First-principles data

Mg at the Al Σ3 (112)[1-10] symmetric tilt GB (fcc), Al-site substitution at the site of greatest compression, GB area per solute 0.78 nm² by r2SCAN (remark: this method missed its lab check) => segregation energy from a substitutional site in bulk Al (negative if bound) 0.00 eV